Calculations on the reaction O-H* + HfCl4 → O-HfCl3* + HCl at a full inhibitor layer of (dimethylamino)trimethylsilane (bound by SiMe3(NMe2) + H* → SiC3H9* + C2H7N; 3.0 per nm²) on hydroxylated monoclinic ZrO2(-111), with 4.5 bridging OH per nm² (1.33 nm² cell, gas at 10 Pa) with transition-state theory on rev-vdW-DF2//r²SCAN+rVV10 (remark: not checked against measurements; from a constrained structure, not a true saddle; the separated products may be too high; the top may be a constrained point on the way into the layer; with estimated vibrations) yield a log10 of the net rate per site in s⁻¹, ignoring competing reactions (250 °C) of -16.9 and a log10 of the net rate per site in s⁻¹, ignoring competing reactions (350 °C) of -13.9.
With transition-state theory on rev-vdW-DF2//r²SCAN+rVV10, we obtain for the reaction RuCpEt(CO)2 → Ru(C5H5)(CO)2* + Et* (RuCpEt(CO)2 = dicarbonyl(cyclopentadienyl)(ethyl)ruthenium) at a full inhibitor layer of bis(dimethylamino)dimethylsilane (bound by SiMe2(NMe2)2 → SiC4H12N* + C2H6N*; 1.1 per nm²) on pristine (100) surface of TiN (1.78 nm² supercell, gas pressure 10 Pa) (remark: not checked against measurements; its electronic state is in doubt; other bonds change too; the inhibitors move aside, over an unknown barrier; the product can fall back, so it assumes a further step that takes 1 s; with estimated vibrations) a log10 of the net rate per site in s⁻¹, ignoring competing reactions (150 °C) of -13.4, a log10 of the net rate per site in s⁻¹, ignoring competing reactions (250 °C) of -13.7 and a log10 of the net rate per site in s⁻¹, ignoring competing reactions (350 °C) of -13.8.
Calculations on tetrakis(dimethylamido)hafnium adsorbed on a full inhibitor layer of ethanol (bound by EtOH + OH* → C2H5O* + H2O; 5.7 per nm²) on model of the native oxide film on cobalt, wurtzite CoO(0001) with bridging OH at a surface density of 5.7 nm⁻² (1.40 nm² of surface per supercell) with transition-state theory on r²SCAN+rVV10 (remark: not checked against measurements; with estimated vibrations) yield a log10 of the rate constant of molecular desorption in s⁻¹ (150 °C) of 12.6.
Calculations on H2 adsorbed on methylated amorphous SiO₂ model of SiOCH (2.8 × 10¹⁴ Si-CH₃/cm², 1.4 × 10¹⁴ OH/cm²) following chemisorption by O-H* + WCl₅ → O-WCl₄* + HCl (1.45 nm² of surface per supercell) with transition-state theory on HSE06-D3(BJ)//r²SCAN+rVV10 (remark: not checked against measurements; one patch of a glass that a learned potential made; the reference surface relaxed to a lower form; the slab may have a lower form) yield a log10 of the rate constant of molecular desorption in s⁻¹ (150 °C) of 12.1, a log10 of the rate constant of molecular desorption in s⁻¹ (250 °C) of 12.0, a log10 of the rate constant of molecular desorption in s⁻¹ (350 °C) of 11.9 and a log10 of the rate constant of molecular desorption in s⁻¹ (450 °C) of 11.8.